HfPtIn5 (P4/mmm) / DFT-PBEsol / V/N: 21.7 A^3/atom